We ran r²SCAN+rVV10 shifted to the HSE06 gap on monoclinic C₁₃H₈F₂O (C2/c) and found that its refractive index along the c axis at 589 nm is 1.56, its index of refraction along b at a wavelength of 589 nm is 1.91 and its refractive index at 589 nm normal to the bc plane is 2.03.